Relaxed structures from a DFT study of these cases:
- an O vacancy with added 2 H near the interface of SiO2 on Si(001) (model 2)
- an O vacancy near the interface of SiO2 on Si(001) (model 2)

They can include metastable forms and reference structures, such as a clean host or a free molecule. Learned potentials proposed many of the starting structures, and made any amorphous part.

A periodic cell (H8O83Si167), relaxed in r2SCAN:
258
Lattice="12.1738 0 0 0 12.1738 0 0.0833 -0.0539 29.9199" pbc="T T T"
H 12.086 8.189 0.057
Si 9.039 6.959 0.249
Si 7.007 10.743 0.549
Si 4.107 5.246 0.688
O 7.815 7.917 0.719
Si 0.93 0.402 0.822
O 8.604 5.56 0.935
H 3.516 1.227 1.135
Si 10.061 3 1.102
O 3.879 6.804 1.059
Si 11.148 7.754 1.104
O 2.043 11.418 1.139
Si 4.901 1.759 1.223
Si 0.02 4.085 1.233
Si 10.904 11.635 1.257
O 2.99 9.099 1.88
Si 7.296 8.855 1.974
Si 6.144 0.057 2.212
Si 8.736 4.58 2.241
Si 1.136 2.325 2.301
Si 4.737 3.753 2.38
Si 3.544 7.651 2.413
Si 2.515 10.561 2.45
Si 9.925 1.14 2.486
Si 12.055 6.064 2.462
Si 10.992 9.654 2.471
Si 6.742 4.265 3.534
Si 5.583 8 3.517
Si 7.932 0.656 3.631
Si 9.034 9.19 3.627
Si 4.356 11.492 3.609
Si 2.959 2.994 3.68
Si 1.801 6.669 3.694
Si 10.279 5.453 3.82
Si 0.641 10.218 3.823
Si 11.652 1.804 3.875
Si 6.139 6.121 4.889
Si 3.687 1.155 4.969
Si 7.319 2.472 4.984
Si 2.4 4.832 5.04
Si 9.649 7.346 5.037
Si 4.945 9.715 5.014
Si 8.503 10.994 5.016
Si 0.06 12.1 5.125
Si 10.983 3.65 5.152
Si 1.233 8.423 5.157
Si 5.501 1.818 6.336
Si 4.304 5.468 6.291
Si 1.908 0.555 6.408
Si 9.126 3.024 6.415
Si 7.87 6.693 6.391
Si 11.515 7.878 6.419
Si 3.114 9.087 6.39
Si 6.72 10.351 6.393
Si 10.35 11.533 6.396
Si 0.631 4.263 6.474
Si 6.12 0.003 7.719
Si 9.76 1.187 7.75
Si 4.901 3.649 7.695
Si 8.518 4.864 7.748
Si 3.699 7.261 7.72
Si 7.302 8.52 7.749
Si 1.271 2.393 7.755
Si 12.161 6.082 7.802
Si 10.959 9.719 7.765
Si 2.502 10.911 7.758
Si 7.944 0.572 9.093
Si 11.61 1.768 9.099
Si 3.092 3.031 9.093
Si 6.708 4.231 9.102
Si 10.338 5.45 9.132
Si 1.858 6.707 9.096
Si 5.49 7.895 9.099
Si 9.132 9.107 9.104
Si 0.645 10.32 9.094
Si 4.321 11.556 9.09
Si 7.316 2.377 10.446
Si 10.97 3.59 10.438
Si 2.476 4.873 10.43
Si 6.124 6.081 10.445
Si 4.901 9.733 10.445
Si 3.708 1.192 10.451
Si 9.754 7.305 10.466
Si 1.257 8.524 10.483
Si 8.556 10.934 10.466
Si 0.055 12.123 10.484
Si 0.633 4.248 11.745
Si 1.913 0.546 11.824
Si 5.51 1.78 11.84
Si 9.151 2.939 11.788
Si 4.307 5.477 11.795
Si 7.936 6.705 11.814
Si 11.577 7.923 11.825
Si 3.09 9.167 11.829
Si 6.718 10.34 11.796
Si 10.399 11.488 11.839
Si 1.316 2.435 13.059
Si 4.938 3.652 13.15
Si 8.54 4.807 13.057
Si 12.161 6.058 13.102
Si 3.727 7.33 13.125
Si 9.759 1.116 13.183
Si 7.37 8.571 13.168
Si 6.052 12.095 13.207
Si 11.017 9.706 13.288
Si 2.494 10.928 13.296
Si 11.699 1.769 14.366
Si 10.315 5.393 14.43
Si 1.837 6.728 14.354
Si 7.89 0.456 14.525
Si 3.101 3.058 14.461
Si 6.786 4.251 14.492
Si 5.556 7.963 14.5
Si 9.156 9.109 14.635
Si 0.676 10.313 14.692
Si 4.303 11.509 14.727
Si 11.082 3.564 15.698
Si 2.569 4.989 15.687
Si 7.435 2.382 15.764
Si 6.392 6.191 15.785
Si 9.437 7.08 15.828
Si 0.104 0.105 15.911
Si 3.697 1.319 15.913
Si 1.198 8.341 15.938
Si 4.898 9.588 16.113
Si 8.499 10.902 16.076
O 7.907 6.633 16.409
Si 9.49 2.341 16.901
Si 0.634 4.517 16.967
Si 4.266 6.055 17.003
Si 10.218 0.087 17.05
Si 5.597 2.038 17.13
Si 11.498 7.325 17.094
Si 1.842 0.935 17.317
Si 3.242 8.235 17.267
O 12.121 5.89 17.605
Si 6.77 9.998 17.574
O 5.43 3.404 18.005
O 5.939 0.872 18.187
H 2.226 11.986 18.212
H 9.411 2.763 18.303
O 11.299 8.229 18.428
Si 1.535 3.037 18.511
Si 4.367 4.434 18.669
O 3.013 8.529 18.873
O 3.007 3.596 18.967
Si 6.032 11.691 19.037
H 8.876 4.467 19.184
O 9.812 10.237 19.308
Si 10.489 11.713 19.296
O 8.845 7.869 19.401
Si 7.304 8.45 19.388
Si 10.232 8.704 19.529
O 6.287 7.188 19.612
O 4.557 11.386 19.653
O 12.041 11.682 19.819
O 0.655 3.006 19.868
O 4.966 4.957 20.084
O 7.059 12.001 20.258
O 9.643 0.404 20.367
O 7.918 2.369 20.351
Si 8.906 3.665 20.403
Si 2.928 8.334 20.481
H 7.144 9.318 20.582
Si 5.38 6.389 20.712
O 2.297 0.041 20.794
O 10.385 3.107 20.752
Si 8.163 0.842 20.861
O 1.432 7.898 20.909
O 10.988 8.645 20.94
O 4.036 7.258 20.993
Si 3.631 11.289 20.973
Si 0.709 12.124 21.146
Si 11.91 2.819 21.172
O 3.215 9.748 21.192
O 8.418 4.67 21.568
O 0.072 1.328 21.705
Si 12.195 7.892 21.7
O 11.711 6.355 21.785
O 6.222 6.05 22.064
O 4.511 11.733 22.243
H 8.11 0.768 22.326
O 0.602 11.012 22.291
O 0.073 3.834 22.373
Si 7.232 4.902 22.629
O 6.473 3.487 22.883
Si 11.91 5.287 22.97
O 0.107 8.632 23.149
Si 12.19 10.204 23.546
Si 4.559 -0.003 23.79
O 4.907 1.566 23.807
O 1.015 5.803 23.793
O 10.674 10.731 23.79
O 10.626 5.339 23.935
O 7.977 5.313 24.016
Si 6.026 2.645 24.195
O 3.105 11.887 24.437
O 5.679 11.378 24.627
O 9.479 3.19 24.746
Si 9.349 4.811 24.738
O 8.175 10.613 24.776
O 7.263 1.856 24.898
O 0.928 10.47 24.866
O 5.464 6.351 24.985
O 6.279 8.854 24.952
Si 9.69 11.088 25.026
O 3.127 5.177 25.075
O 9.61 0.534 25.218
O 5.375 3.715 25.205
Si 1.547 5.394 25.242
Si 6.693 10.366 25.35
Si 8.788 1.914 25.459
Si 2.343 10.951 25.501
Si 4.635 5.09 25.569
O 0.85 3.974 25.651
Si 6.004 7.578 25.888
O 3.271 9.686 25.905
O 9.323 5.426 26.238
O 1.216 6.619 26.248
O 10.285 10.191 26.234
O 2.84 2.444 26.516
O 7.37 7.191 26.662
Si 1.312 2.901 26.783
O 0.386 1.549 26.852
O 2.094 11.742 26.886
O 8.765 2.228 27.041
O 4.863 7.928 26.983
O 6.639 10.515 26.982
H 3.559 2.619 27.132
O 4.664 5.185 27.185
Si 8.268 6.019 27.314
Si 3.708 8.997 27.314
O 11.991 8.509 27.531
Si 1.061 7.435 27.636
Si 11.089 9.874 27.588
Si 0.861 0.223 27.689
O 7.273 4.81 27.764
O 11.963 11.208 27.89
O 2.407 8.289 27.963
O 5.403 2.916 28.084
O 1.152 3.688 28.17
Si 5.741 4.508 28.171
O 5.508 0.296 28.262
O 4.38 10.078 28.333
Si 5.812 10.864 28.361
O 9.249 0.148 28.514
Si 8.86 1.721 28.553
O 9.088 6.642 28.563
O 0.903 6.278 28.779
O 9.957 9.778 28.769
Si 5.849 1.678 29.044
O 1.264 0.74 29.173
O 7.44 1.842 29.31
Si 1.307 4.783 29.325
O 9.873 2.639 29.413
O 5.498 5.107 29.643
Si 9.364 11.088 29.599
O 2.877 4.722 29.781

A periodic cell (H8O83Si167), relaxed in r2SCAN:
258
Lattice="12.1738 0 0 0 12.1738 0 0.0833 -0.0539 29.9199" pbc="T T T"
H 12.091 8.177 0.051
Si 9.029 6.961 0.242
Si 6.992 10.75 0.555
Si 4.1 5.256 0.702
O 7.813 7.93 0.713
Si 0.928 0.408 0.829
O 8.591 5.57 0.943
Si 10.043 3.002 1.091
O 3.892 6.818 1.066
Si 11.144 7.753 1.096
O 2.041 11.423 1.148
H 3.511 1.232 1.159
Si 4.896 1.766 1.235
Si 0.006 4.082 1.223
Si 10.897 11.641 1.254
O 2.992 9.107 1.888
Si 7.295 8.86 1.975
Si 6.139 0.064 2.222
Si 8.728 4.584 2.243
Si 1.129 2.333 2.303
Si 4.731 3.761 2.391
Si 3.545 7.659 2.421
Si 9.919 1.147 2.484
Si 12.05 6.063 2.455
Si 10.992 9.657 2.464
Si 2.514 10.568 2.459
Si 6.738 4.271 3.542
Si 5.584 8.007 3.525
Si 7.931 0.662 3.637
Si 9.035 9.195 3.626
Si 4.353 11.5 3.619
Si 2.952 3.002 3.688
Si 1.796 6.673 3.692
Si 10.276 5.456 3.82
Si 0.636 10.222 3.825
Si 11.646 1.811 3.876
Si 6.139 6.128 4.897
Si 3.685 1.165 4.977
Si 7.32 2.479 4.991
Si 2.398 4.842 5.046
Si 9.648 7.351 5.039
Si 4.946 9.723 5.022
Si 8.505 10.999 5.017
Si 0.059 12.107 5.125
Si 10.982 3.658 5.156
Si 1.231 8.428 5.157
Si 5.501 1.829 6.344
Si 4.302 5.478 6.299
Si 1.907 0.564 6.412
Si 9.126 3.034 6.423
Si 7.871 6.701 6.398
Si 11.514 7.885 6.422
Si 3.112 9.094 6.394
Si 6.723 10.359 6.398
Si 10.351 11.541 6.399
Si 0.629 4.272 6.481
Si 6.125 0.012 7.724
Si 4.904 3.661 7.704
Si 3.699 7.273 7.73
Si 9.764 1.195 7.754
Si 1.273 2.402 7.762
Si 8.521 4.874 7.757
Si 12.162 6.092 7.809
Si 7.301 8.529 7.755
Si 10.96 9.727 7.768
Si 2.504 10.921 7.761
Si 7.948 0.582 9.098
Si 11.612 1.778 9.106
Si 3.095 3.039 9.1
Si 6.711 4.247 9.113
Si 10.342 5.462 9.144
Si 1.858 6.718 9.105
Si 5.488 7.911 9.111
Si 9.133 9.116 9.107
Si 0.647 10.332 9.096
Si 4.327 11.564 9.094
Si 7.324 2.389 10.449
Si 10.979 3.601 10.447
Si 2.48 4.883 10.436
Si 3.716 1.198 10.455
Si 6.127 6.1 10.458
Si 9.757 7.32 10.475
Si 1.261 8.542 10.488
Si 4.904 9.75 10.464
Si 8.557 10.941 10.469
Si 0.058 12.132 10.491
Si 1.921 0.549 11.829
Si 5.521 1.789 11.842
Si 9.156 2.958 11.793
Si 0.644 4.253 11.759
Si 4.308 5.49 11.804
Si 7.94 6.731 11.829
Si 11.583 7.946 11.827
Si 3.087 9.183 11.845
Si 6.727 10.358 11.814
Si 10.398 11.494 11.841
Si 1.336 2.433 13.067
Si 4.949 3.66 13.147
Si 8.542 4.828 13.062
Si 12.175 6.081 13.094
Si 3.731 7.345 13.135
Si 9.758 1.125 13.176
Si 7.384 8.597 13.197
Si 6.063 12.116 13.226
Si 11.018 9.721 13.303
Si 2.485 10.94 13.322
Si 11.703 1.756 14.346
Si 10.326 5.434 14.414
Si 1.842 6.741 14.363
Si 7.899 0.5 14.546
Si 3.133 3.044 14.47
Si 6.784 4.273 14.496
Si 5.561 7.977 14.512
Si 9.17 9.153 14.676
Si 0.657 10.333 14.729
Si 4.31 11.512 14.736
Si 11.098 3.576 15.618
Si 2.6 4.986 15.666
Si 7.445 2.43 15.786
Si 6.396 6.205 15.797
Si 9.446 7.102 15.846
Si 3.722 1.304 15.943
Si 0.071 0.137 15.954
Si 1.193 8.346 15.959
Si 4.904 9.597 16.125
Si 8.522 10.977 16.115
O 7.915 6.644 16.416
Si 9.496 2.517 16.932
Si 0.667 4.455 16.898
Si 4.265 6.058 17.011
Si 10.187 0.235 17.138
Si 11.522 7.262 17.111
Si 5.622 2.033 17.169
Si 1.855 0.916 17.334
Si 3.243 8.241 17.275
O 12.147 5.812 17.535
Si 6.785 10.027 17.57
O 5.377 3.393 18.031
H 9.448 3.206 18.234
H 2.228 11.946 18.206
O 6.05 0.919 18.262
Si 1.513 3.014 18.503
O 11.368 7.99 18.55
Si 4.323 4.438 18.683
O 3.003 8.535 18.88
O 2.953 3.623 19.01
O 9.978 10.145 19.053
Si 6.063 11.699 19.06
Si 10.542 11.646 19.308
O 8.85 7.871 19.426
Si 7.312 8.455 19.366
O 6.267 7.205 19.538
Si 10.277 8.64 19.521
H 7.991 2.859 19.57
O 4.566 11.437 19.645
O 0.545 2.998 19.803
O 12.102 11.665 19.808
O 4.948 4.97 20.084
O 7.069 11.898 20.311
O 9.675 0.05 20.543
Si 2.936 8.35 20.489
H 7.133 9.292 20.58
O 10.276 2.849 20.677
Si 5.393 6.411 20.669
O 2.325 0.049 20.824
Si 8.671 2.951 20.858
O 1.44 7.939 20.943
O 4.054 7.275 20.989
O 10.984 8.719 20.962
Si 3.663 11.305 20.978
Si 11.823 2.76 21.117
O 3.254 9.763 21.188
Si 0.737 12.113 21.155
Si 8.254 0.146 21.319
O 8.311 4.381 21.53
O 0.104 1.321 21.702
Si 12.188 7.933 21.712
O 8.148 1.705 21.78
O 11.687 6.402 21.773
O 6.308 6.095 21.978
O 4.553 11.736 22.249
O 12.072 3.844 22.274
O 0.604 11.008 22.305
H 8.205 11.457 22.491
Si 7.188 4.873 22.591
O 6.265 3.585 22.921
Si 11.86 5.295 22.924
O 0.096 8.64 23.176
Si 12.177 10.215 23.563
O 1.005 5.717 23.739
Si 4.557 -0.011 23.802
O 4.859 1.565 23.843
O 10.658 10.738 23.796
O 7.979 5.301 23.944
O 10.609 5.376 23.93
Si 5.955 2.67 24.219
O 3.099 11.85 24.422
O 5.69 11.388 24.642
O 9.482 3.201 24.732
Si 9.332 4.819 24.713
O 8.17 10.565 24.838
O 7.24 1.909 24.862
O 0.906 10.482 24.888
O 5.444 6.325 25
O 6.236 8.849 24.957
Si 9.675 11.093 25.037
O 3.091 5.18 25.097
O 9.561 0.541 25.182
Si 1.502 5.371 25.22
O 5.321 3.689 25.291
Si 8.76 1.932 25.431
Si 6.671 10.35 25.376
Si 2.333 10.946 25.508
Si 4.594 5.084 25.604
O 0.811 3.956 25.656
Si 5.975 7.568 25.892
O 3.253 9.677 25.913
O 9.275 5.429 26.213
O 1.145 6.615 26.198
O 10.305 10.231 26.248
O 2.816 2.42 26.463
O 7.345 7.196 26.663
Si 1.299 2.882 26.775
O 0.367 1.533 26.866
O 2.099 11.748 26.889
O 8.741 2.224 27.019
O 4.837 7.914 26.989
O 6.596 10.499 27.006
H 3.545 2.575 27.074
O 4.62 5.197 27.219
Si 8.237 6.016 27.309
Si 3.68 8.979 27.321
O 11.961 8.495 27.524
Si 1.023 7.412 27.603
Si 11.088 9.875 27.602
Si 0.865 0.215 27.703
O 7.239 4.809 27.755
O 2.374 8.255 27.939
O 11.987 11.186 27.929
O 5.37 2.913 28.095
O 1.195 3.661 28.17
Si 5.711 4.505 28.181
O 5.457 0.285 28.278
O 4.343 10.054 28.353
Si 5.769 10.854 28.382
O 9.248 0.151 28.502
Si 8.84 1.72 28.534
O 9.066 6.629 28.557
O 0.872 6.248 28.738
O 9.945 9.781 28.772
Si 5.82 1.671 29.047
O 1.274 0.744 29.181
O 7.416 1.82 29.287
Si 1.301 4.772 29.316
O 9.841 2.647 29.402
Si 9.352 11.096 29.596
O 5.491 5.098 29.659
O 2.861 4.747 29.803

A periodic cell (H8O83Si167, charge +1, net moment 1 μB), relaxed in r2SCAN:
258
Lattice="12.1738 0 0 0 12.1738 0 0.0833 -0.0539 29.9199" pbc="T T T"
H 12.095 8.186 0.066
Si 9.039 6.95 0.246
Si 7 10.737 0.542
Si 4.111 5.242 0.688
O 7.819 7.908 0.73
Si 0.928 0.395 0.821
O 8.608 5.55 0.936
H 3.514 1.221 1.144
Si 10.062 2.991 1.101
O 3.89 6.8 1.07
Si 11.148 7.745 1.102
O 2.038 11.409 1.15
Si 4.9 1.751 1.22
Si 0.022 4.076 1.227
Si 10.901 11.628 1.258
O 2.985 9.09 1.897
Si 7.294 8.853 1.971
Si 6.143 0.049 2.209
Si 8.737 4.571 2.24
Si 1.136 2.317 2.3
Si 4.739 3.745 2.378
Si 3.546 7.644 2.42
Si 9.922 1.13 2.488
Si 12.055 6.054 2.458
Si 10.987 9.644 2.47
Si 2.512 10.555 2.457
Si 6.742 4.257 3.533
Si 5.587 7.994 3.529
Si 7.929 0.649 3.633
Si 9.029 9.185 3.635
Si 4.358 11.488 3.614
Si 2.96 2.986 3.677
Si 1.795 6.656 3.699
Si 10.279 5.445 3.821
Si 0.631 10.211 3.831
Si 11.65 1.799 3.874
Si 6.142 6.112 4.891
Si 3.687 1.149 4.971
Si 7.319 2.465 4.985
Si 2.405 4.821 5.041
Si 9.649 7.337 5.035
Si 4.943 9.709 5.018
Si 8.499 10.989 5.02
Si 0.056 12.093 5.128
Si 10.986 3.644 5.154
Si 1.234 8.413 5.157
Si 5.501 1.814 6.338
Si 4.303 5.463 6.293
Si 1.907 0.553 6.409
Si 9.124 3.021 6.415
Si 7.868 6.688 6.396
Si 11.509 7.874 6.423
Si 3.11 9.082 6.396
Si 6.718 10.349 6.401
Si 10.347 11.53 6.403
Si 0.631 4.259 6.476
Si 6.117 -0.001 7.726
Si 4.904 3.645 7.696
Si 8.522 4.861 7.748
Si 3.699 7.253 7.722
Si 9.758 1.185 7.753
Si 1.274 2.389 7.757
Si 12.167 6.078 7.802
Si 7.301 8.515 7.751
Si 10.958 9.712 7.769
Si 2.498 10.905 7.761
Si 7.943 0.572 9.096
Si 11.61 1.769 9.098
Si 3.093 3.031 9.092
Si 6.706 4.231 9.102
Si 10.335 5.451 9.133
Si 1.855 6.709 9.1
Si 5.483 7.895 9.103
Si 9.127 9.107 9.111
Si 0.644 10.32 9.098
Si 4.317 11.557 9.094
Si 7.317 2.379 10.444
Si 10.975 3.592 10.435
Si 2.479 4.872 10.428
Si 6.127 6.08 10.443
Si 3.708 1.192 10.451
Si 9.757 7.303 10.468
Si 1.257 8.522 10.487
Si 4.898 9.729 10.45
Si 8.555 10.933 10.47
Si 0.054 12.123 10.483
Si 0.632 4.252 11.744
Si 1.912 0.55 11.823
Si 5.511 1.784 11.84
Si 9.15 2.944 11.786
Si 4.303 5.482 11.795
Si 7.931 6.709 11.815
Si 11.575 7.93 11.827
Si 3.085 9.172 11.834
Si 6.716 10.344 11.798
Si 10.401 11.491 11.839
Si 1.319 2.438 13.055
Si 4.942 3.658 13.145
Si 8.543 4.811 13.054
Si 12.163 6.062 13.099
Si 3.731 7.33 13.129
Si 9.761 1.12 13.179
Si 7.373 8.573 13.17
Si 6.053 12.099 13.207
Si 11.018 9.711 13.29
Si 2.492 10.934 13.298
Si 11.701 1.775 14.364
Si 10.315 5.402 14.426
Si 1.831 6.739 14.355
Si 7.893 0.462 14.524
Si 3.101 3.064 14.459
Si 6.782 4.258 14.492
Si 5.553 7.975 14.502
Si 9.157 9.119 14.636
Si 0.675 10.323 14.694
Si 4.305 11.517 14.727
Si 11.088 3.573 15.688
Si 2.581 4.998 15.682
Si 7.442 2.389 15.757
Si 6.397 6.199 15.784
Si 9.441 7.089 15.827
Si 0.103 0.113 15.912
Si 3.7 1.324 15.91
Si 1.199 8.351 15.939
Si 4.901 9.599 16.116
Si 8.499 10.91 16.08
O 7.911 6.639 16.402
Si 9.495 2.352 16.898
Si 0.638 4.524 16.961
Si 4.268 6.065 17.002
Si 10.22 0.095 17.055
Si 5.603 2.046 17.129
Si 11.501 7.333 17.095
Si 1.845 0.943 17.315
Si 3.244 8.245 17.268
O 12.128 5.897 17.593
Si 6.772 10.005 17.578
O 5.439 3.417 17.993
O 5.943 0.878 18.179
H 2.233 11.995 18.208
H 9.416 2.788 18.294
O 11.3 8.234 18.426
Si 1.541 3.044 18.511
Si 4.375 4.44 18.668
O 3.014 8.532 18.87
O 3.016 3.598 18.954
Si 6.031 11.7 19.039
H 8.863 4.475 19.185
O 9.81 10.24 19.298
Si 10.489 11.715 19.303
O 8.848 7.871 19.396
Si 7.307 8.452 19.393
Si 10.233 8.709 19.531
O 6.286 7.194 19.611
O 4.554 11.397 19.648
O 12.041 11.682 19.817
O 0.657 3.022 19.861
O 4.971 4.963 20.079
O 7.918 2.373 20.345
O 7.059 12.008 20.257
O 9.641 0.405 20.369
Si 8.902 3.671 20.404
Si 2.927 8.338 20.482
H 7.15 9.325 20.582
O 10.386 3.114 20.734
Si 5.382 6.395 20.716
O 2.296 0.045 20.786
Si 8.161 0.849 20.864
O 1.431 7.903 20.903
O 10.991 8.654 20.938
O 4.036 7.261 20.99
Si 3.63 11.295 20.971
Si 0.709 12.128 21.145
Si 11.908 2.828 21.166
O 3.217 9.753 21.186
O 8.418 4.67 21.573
O 0.072 1.336 21.692
Si 12.196 7.897 21.701
O 11.709 6.361 21.784
O 6.225 6.053 22.064
O 4.511 11.739 22.24
H 8.106 0.777 22.328
O 0.602 11.022 22.294
O 0.067 3.84 22.367
Si 7.231 4.904 22.634
O 6.468 3.49 22.884
Si 11.907 5.293 22.969
O 0.113 8.638 23.146
Si 12.191 10.209 23.546
Si 4.558 -0.002 23.79
O 4.905 1.567 23.809
O 1.014 5.802 23.791
O 10.673 10.731 23.79
O 10.624 5.342 23.933
O 7.976 5.312 24.021
Si 6.024 2.645 24.196
O 3.105 11.883 24.436
O 5.679 11.376 24.623
O 9.483 3.19 24.749
Si 9.351 4.81 24.739
O 8.175 10.609 24.776
O 7.264 1.857 24.895
O 6.278 8.852 24.949
O 0.925 10.473 24.869
O 5.46 6.348 24.985
Si 9.69 11.087 25.026
O 3.124 5.17 25.078
O 9.609 0.533 25.22
O 5.376 3.713 25.211
Si 1.544 5.39 25.241
Si 6.692 10.363 25.344
Si 8.788 1.913 25.458
Si 2.343 10.951 25.501
Si 4.633 5.087 25.57
O 0.843 3.971 25.651
Si 6.002 7.576 25.886
O 3.268 9.683 25.905
O 9.325 5.424 26.24
O 1.214 6.614 26.248
O 10.284 10.191 26.235
O 2.835 2.433 26.501
O 7.367 7.188 26.661
Si 1.311 2.895 26.777
O 0.381 1.546 26.858
O 2.094 11.739 26.888
O 8.761 2.223 27.042
O 4.863 7.926 26.983
O 6.636 10.513 26.979
H 3.557 2.608 27.113
O 4.662 5.184 27.187
Si 8.267 6.017 27.31
Si 3.705 8.992 27.312
O 11.99 8.505 27.535
Si 1.06 7.431 27.633
Si 11.091 9.87 27.587
Si 0.859 0.218 27.688
O 7.274 4.808 27.766
O 11.962 11.203 27.899
O 2.406 8.282 27.965
O 5.404 2.914 28.086
O 1.168 3.68 28.168
Si 5.742 4.507 28.169
O 5.504 0.292 28.264
O 4.376 10.072 28.335
Si 5.804 10.86 28.351
O 9.248 0.141 28.517
Si 8.857 1.714 28.552
O 9.085 6.641 28.563
O 0.9 6.274 28.78
O 9.958 9.77 28.771
Si 5.849 1.675 29.04
O 1.264 0.732 29.177
O 7.439 1.832 29.315
Si 1.309 4.779 29.318
O 9.873 2.629 29.416
O 5.5 5.101 29.645
Si 9.363 11.079 29.594
O 2.873 4.724 29.794
